Simulation summary

RhSn2(101) surface in I4/mcm, 4.2 Å film by hybrid DFT (HSE06) -> work function 4.68 eV
CdSn3Te4 in P4/mmm, (110) surface, 6.2 Å film by DFT (r2SCAN) -> work function 4.13 eV
O3-sodium titanium disulfide(11-20) surface, 3.5 Å film by hybrid DFT (HSE06) -> work function 3.65 eV
MgScHf, (100)-oriented film, about 8 Å thick, with In for the outermost Mg by DFT (LDA) -> work function 3.19 eV
PdAuIn(11-20) surface in R-3m, 8.8 Å film by rev-vdW-DF2 -> work function 4.63 eV
tungsten diboride(10-11) surface in R-3m, 12.3 Å film by r2SCAN+SOC -> work function 4.58 eV
LiNbOsSn(110) surface in F-43m, 8.9 Å film by r2SCAN+D3(BJ)-ATM+SOC -> work function 3.97 eV
Hf6CN5(100) surface in C2/m, 20.3 Å film by DFT-PBEsol -> work function 2.28 eV
Mg5HfAu6(100) surface in C2/m, 20.9 Å film by r2SCAN+SOC -> work function 4.13 eV
NbPt6Ni2 in C2/m, (100) surface, 16.5 Å film by DFT (r2SCAN) -> work function 5.09 eV
face-centered cubic palladium(311) surface, 10.5 Å film by OFR2 -> work function 4.88 eV [measured: Pd (fcc, Fm-3m): work function = 5.12 eV]
Rh2CuAl3(101) surface in P4/mmm, 11.2 Å film by DFT (r2SCAN) -> work function 4.08 eV